HSE06 gives extra H atom at an interstitial site near the amorphous Al2O3/amorphous InGa3Zn2O8 interface (amorphous InGa3Zn2O8 layer, 0.6 Å away from interface 1, bonded to 1 oxygen when the charge is +1, and to 1 gallium and 1 zinc when it is -1) (remark: one site in one model; shallow levels aren't counted) a stable charge across the gap of amorphous InGa3Zn2O8 of 1 e.